vdW-DF3-opt2 run on BaRh4Sn6 (I-42m), (001) surface, 14.4 Å film finished: density of states within about 0.2 eV of the Fermi energy = 0.482 states/eV per atom